First-principles data

Pt$_{3}$Au/a-ZrO$_{2}$ interface / r2SCAN with HSE06 band edges (remark: a learned potential made the glass; doubtful) / Schottky barrier height for holes: 2.89 eV
hexagonal AlN(11-20) on top of orthorhombic BaSiN$_{2}$(010) / r2SCAN+rVV10 / interfacial work of separation: 0.547 J/m^2 / shortest film–substrate distance: 2.13 Å / interface dipole (ID): 2.09 eV
cubic GeTe(100) on top of cubic SrS(100) / r2SCAN+rVV10 / interfacial work of separation: 0.591 J/m^2 / shortest film–substrate distance: 3.09 Å / interface dipole (ID): 1.14 eV
P-3m1 Mg3Nb6O11(01-12) on F-43m InP(110) / r2SCAN+rVV10 / interfacial work of separation: 1.44 J/m^2 / shortest film–substrate distance: 2.27 Å / interface dipole (ID): -0.923 eV
rhombohedral RbLuS$_{2}$(0001)/cubic CaF$_{2}$(111) / r2SCAN+rVV10 with HSE06 band edges / valence band discontinuity ΔE$_{v}$ (positive if higher in RbLuS$_{2}$): 7.78 eV / conduction band discontinuity ΔE$_{c}$ (positive if higher in RbLuS$_{2}$): 1.52 eV
orthorhombic Sn$_{2}$S$_{3}$(001)/monoclinic BaTi$_{2}$O$_{5}$(10-1) / r2SCAN+rVV10 with HSE06 band edges / valence band discontinuity ΔE$_{v}$ (positive if higher in Sn$_{2}$S$_{3}$): 2.51 eV / conduction band discontinuity ΔE$_{c}$ (positive if higher in Sn$_{2}$S$_{3}$): 0.161 eV
hexagonal GaS(0001)/rhombohedral KYS$_{2}$(0001) / r2SCAN+rVV10 with HSE06 band edges / valence band discontinuity ΔE$_{v}$ (positive if higher in GaS): -1.78 eV / conduction band discontinuity ΔE$_{c}$ (positive if higher in GaS): -2.76 eV
cubic Ag(110) on top of tetragonal GeO$_{2}$(110), fit 2 / r2SCAN+rVV10 with HSE06 band edges (remark: this method failed a lab check: a barrier's change between two metals on one substrate) / Schottky barrier height for electrons: 0.123 eV / Schottky barrier height for holes: 3.63 eV
Ti(0001) on YF3(111) (β-YF3 structure) / r2SCAN+rVV10 / interface spacing: 1.55 Å
hexagonal LaZn$_{5}$(0001) on top of cubic Ta(110) / r2SCAN+rVV10 / interfacial work of separation: 3.80 J/m^2 / shortest film–substrate distance: 2.60 Å / interfacial contact potential: -0.301 eV
orthorhombic Rb$_{2}$Se$_{3}$(110) on top of tetragonal Ag$_{2}$BaGeS$_{4}$(100) / r2SCAN+rVV10 / interfacial work of separation: 0.499 J/m^2 / shortest film–substrate distance: 2.86 Å / interface dipole (ID): -1.25 eV
Cd$_{0.125}$Zn$_{0.875}$Te–Al$_{0.8125}$Ga$_{0.1875}$P$_{0.25}$Sb$_{0.75}$ heterointerface on a (110) Al$_{0.125}$Ga$_{0.875}$Sb substrate / HSE06 + spin-orbit coupling (remark: this method failed a lab check: barrier for electrons) / conduction band discontinuity ΔE$_{c}$ (positive if higher in Al$_{0.8125}$Ga$_{0.1875}$P$_{0.25}$Sb$_{0.75}$): -0.204 eV